Computed values

When Li3BP2O8 in P-1, #2 is calculated with r2SCAN meta-GGA, the Li rms displacement from equilibrium along a, ⟨u_a²⟩^(1/2), at 298 K is 0.117 angstrom, the root mean square displacement (RMSD) of Li along the crystallographic b axis at 298 K is 0.125 angstrom, the rms thermal displacement of Li atoms parallel to c at 298 K is 0.137 angstrom, the B rms displacement from equilibrium along a, ⟨u_a²⟩^(1/2), at 298 K is 0.081 angstrom, the root mean square displacement (RMSD) of B along the crystallographic b axis at 298 K is 0.079 angstrom and the rms thermal displacement of B atoms parallel to c at 298 K is 0.077 angstrom.
We ran r2SCAN meta-GGA on BaRh2B2 in I4/mmm, #139 and found that its rms thermal displacement of Ba atoms parallel to c at 298 K is 0.087 angstrom, its √⟨u_⊥c²⟩ of Ba at 298 K is 0.099 angstrom, its rms thermal displacement of Rh atoms parallel to c at 298 K is 0.081 angstrom, its √⟨u_⊥c²⟩ of Rh at 298 K is 0.056 angstrom, its rms thermal displacement of B atoms parallel to c at 298 K is 0.101 angstrom and its √⟨u_⊥c²⟩ of B at 298 K is 0.074 angstrom.
We ran r²SCAN+rVV10 on SrLaCuTe2Se in Cmcm, #63 and found that its Cu rms displacement from equilibrium along a, ⟨u_a²⟩^(1/2), at 298 K is 0.185 angstrom, its root mean square displacement (RMSD) of Cu along the crystallographic b axis at 298 K is 0.128 angstrom, its rms thermal displacement of Cu atoms parallel to c at 298 K is 0.121 angstrom, its Te rms displacement from equilibrium along a, ⟨u_a²⟩^(1/2), at 298 K is 0.097 angstrom, its root mean square displacement (RMSD) of Te along the crystallographic b axis at 298 K is 0.097 angstrom and its rms thermal displacement of Te atoms parallel to c at 298 K is 0.110 angstrom.
When monoclinic strontium carbide is calculated with r2SCAN meta-GGA, the Sr rms displacement from equilibrium along a, ⟨u_a²⟩^(1/2), at 298 K is 0.109 angstrom, the root mean square displacement (RMSD) of Sr along the crystallographic b axis at 298 K is 0.110 angstrom, the rms thermal displacement of Sr atoms parallel to c at 298 K is 0.116 angstrom, the C rms displacement from equilibrium along a, ⟨u_a²⟩^(1/2), at 298 K is 0.146 angstrom, the root mean square displacement (RMSD) of C along the crystallographic b axis at 298 K is 0.129 angstrom and the rms thermal displacement of C atoms parallel to c at 298 K is 0.133 angstrom.
When Mg3Ta2O8 in Cmce, #64 is calculated with r2SCAN meta-GGA, the O rms displacement from equilibrium along a, ⟨u_a²⟩^(1/2), at 298 K is 0.081 angstrom, the root mean square displacement (RMSD) of O along the crystallographic b axis at 298 K is 0.083 angstrom and the rms thermal displacement of O atoms parallel to c at 298 K is 0.080 angstrom.
When Sr4CaO5 in I4/m is calculated with r2SCAN meta-GGA, the rms thermal displacement of Sr atoms parallel to c at 298 K is 0.074 angstrom, the √⟨u_⊥c²⟩ of Sr at 298 K is 0.076 angstrom, the rms thermal displacement of Ca atoms parallel to c at 298 K is 0.092 angstrom, the √⟨u_⊥c²⟩ of Ca at 298 K is 0.078 angstrom, the rms thermal displacement of O atoms parallel to c at 298 K is 0.091 angstrom and the √⟨u_⊥c²⟩ of O at 298 K is 0.087 angstrom.
We ran r2SCAN meta-GGA on rubidium neodymium tetraphosphate in C2/c, #15 and found that its P rms displacement from equilibrium along a, ⟨u_a²⟩^(1/2), at 298 K is 0.076 angstrom, its root mean square displacement (RMSD) of P along the crystallographic b axis at 298 K is 0.090 angstrom, its rms thermal displacement of P atoms parallel to c at 298 K is 0.083 angstrom, its O rms displacement from equilibrium along a, ⟨u_a²⟩^(1/2), at 298 K is 0.107 angstrom, its root mean square displacement (RMSD) of O along the crystallographic b axis at 298 K is 0.115 angstrom and its rms thermal displacement of O atoms parallel to c at 298 K is 0.111 angstrom.
When NiGa2Cl8 in C2/c, #15 is calculated with r²SCAN+U+rVV10, the Cl rms displacement from equilibrium along a, ⟨u_a²⟩^(1/2), at 298 K is 0.161 angstrom, the root mean square displacement (RMSD) of Cl along the crystallographic b axis at 298 K is 0.170 angstrom and the rms thermal displacement of Cl atoms parallel to c at 298 K is 0.142 angstrom.